Calculated properties

* reaction Ru(CH2CHCHCH2)(PhEt)* → Ru(PhEt)* + CH2CHCHCH2* on Ru(10-15) precovered with 1.2 PhEt per nm², 1.69 nm² cell, PhEt: ethylbenzene: harmonic transition-state theory on rev-vdW-DF2 (remark: this method missed its lab check on clean surfaces' barriers; the barrier may be too high, as the path starts above the reactants' lowest state; the saddle has no imaginary mode on a rigid slab; may be too fast, as any rise to the separated fragments isn't counted) log10(reaction probability per collision from the gas) at 300 °C, site blocking by the layer ignored 0.0
* Ge-substituted BAs (F-43m, B-site dopant fraction 3.12%, dopant concentration 1.1×10²¹ cm⁻³), neutral dopants in a periodic supercell, undoped r2SCAN lattice parameters, without SOC: TASK on r2SCAN geometries (remark: not checked against measurements) Fermi energy measured from the bottom of the conduction band 0.282 eV
* free-standing (101) slab of polar orthorhombic (Pca21) HfO2 with 8 cation layers, biaxially strained by -1.5%, bare surfaces, polar axis [001]: PBEsol on r2SCAN+rVV10 geometries (remark: not checked against measurements; includes the effect of the field from its faces' net charge; it may have no barrier to the lower form; only metastable) (E_slab − N·E_bulk)/(2A), with E_bulk at the same strain as the slab 2.012 J/m², ΔE vs. unstrained bulk m-phase (P21/c) 634.1 meV per cation
* single W adatom on Zr-substituted Mo(110) (Zr in 1/4 of the top layer): transition-state theory on r2SCAN+rVV10 (remark: not checked against measurements; the added element's arrangement is assumed) Γ_hop per path in the easiest direction at 25 °C 3e-25 s⁻¹, Γ_hop per path in the easiest direction at 100 °C 8.2e-18 s⁻¹, Γ_hop per path in the easiest direction at 250 °C 2.4e-09 s⁻¹, Γ_hop per path in the easiest direction at 400 °C 0.00012 s⁻¹
* Si–Si oxidation reaction between the HO2⁻ anion and the SiH(SiH3)2–SiH3 molecular cluster model of silicon in water, 1 extra explicit H2O, 1 M etchant, multistep oxidation: ωB97M-V/SMD//B3LYP-D4 (remark: this method missed its lab check; with so few waters the barrier may be far off) Gibbs energy of activation at 25 °C taken as the largest increase from the reactants or any preceding minimum 29.6 kJ/mol, log10(k_Eyring/s⁻¹) per bond at 25 °C with 1 mol/L etchant 7.6, log_10 of the per-bond second-order Eyring rate constant (M⁻¹ s⁻¹) at 25 °C in the dilute limit 7.6
* hydroxylated wurtzite ZnO(10-10) with 3.0 terminal OH, 3.0 bridging OH and 3.0 H2O per nm², Zr atom (in C6H18N3Zr; bonded to 3 N, and to 2 O of the surface) of the adsorbed product of the step O-H* + Zr(NMe2)4 → O-Zr(NMe2)3* + HNMe2, adsorbate coverage of 0.75 per nm²: r2SCAN ΔSCF on r2SCAN+rVV10 geometries (remark: not checked against measurements; the product may have lower forms; less sure for a transition metal in a compound) Zr 3d5/2 CLS relative to Zr bonded to 4 N in gaseous TDMAZ -0.15 eV, initial-state part of the Zr 3d5/2 shift (relative to Zr bonded to 4 N in gaseous Zr(NMe2)4) 0.53 eV, final-state (screening) part of the Zr 3d5/2 shift (relative to Zr bonded to 4 N in gaseous Zr(NMe2)4) -0.68 eV
* gaseous InMe2(acac), name: (acetylacetonato)dimethylindium: binary-encounter-Bethe (BEB) theory on G0W0 levels//ωB97X-D3(BJ) (remark: not checked against measurements) electron energy at the peak of the ionisation cross section 78 eV
* a-In-Zn-O (cation ratio In:Zn = 1:2), O atom (bonded to 2 In and 2 Zn; 3.76 Å from the defect) at interstitial H (charge +1; as a hydroxyl; nearest metals Zn at 2.4 Å, Zn at 2.4 Å, Zn at 2.5 Å, Zn at 2.6 Å and In at 2.6 Å): HSE06 on r2SCAN geometries (remark: such values missed their lab check; a learned potential made the glass) oxygen-17 quadrupolar coupling C_Q 2.75 MHz
* the gas-phase oxidative addition Rh(acac)(CO) + GeH4 → RhH(GeH3)(acac)(CO), acac: acetylacetonate: r2SCAN-D4//ωB97X-D3(BJ) (remark: the same calculation in ωB97M-V missed its lab check on transition metals' reaction enthalpies) ΔH_rxn at 298 K -175.1 kJ/mol
* gaseous Y(NEtMe)2(OH), name: bis(ethylmethylamido)(hydroxo)yttrium: binary-encounter-Bethe (BEB) theory on Hartree-Fock orbitals with an ωB97M-V threshold (remark: not checked against measurements) Maxwellian electron-impact ionization rate coefficient at Te = 2 eV 1.1e-15 m³/s, Maxwellian electron-impact ionization rate coefficient at Te = 3 eV 6.7e-15 m³/s, Maxwellian electron-impact ionization rate coefficient at Te = 5 eV 3.8e-14 m³/s, Maxwellian electron-impact ionization rate coefficient at Te = 10 eV 1.9e-13 m³/s
* beta-Ga2O3, pair made of a titanium dopant on a gallium site and a gallium vacancy (Ti_Ga–V_Ga), ground-state configuration in each charge state: DD-r2SCAN (remark: not checked against measurements) relaxation volume ΔV_rel of the -2 charge state, Fermi energy at the valence band edge 2.7 Å³, relaxation volume of the defect with charge -2, electron chemical potential at the CBM -11.7 Å³, ∂E^f/∂ε_biax, (001) plane, tensile ε > 0, q = -2, EF = VBM 32 meV/%, first derivative of the defect formation energy with respect to tensile strain, [100] uniaxial stress, q = -2, Fermi level pinned at the top of the valence band -90 meV/%
* MgO (magnesium oxide) (Fm-3m, cubic), sodium dopant on a magnesium site (Na_Mg), charge -1, atom: O with 5 Mg at 2.00 to 2.09 Å and 1 Na at 2.22 Å, 2.2 Å from the defect: HSE06 ΔSCF on r2SCAN geometries (remark: such values missed their lab check) O 1s BE shift vs. pristine crystal -0.81 eV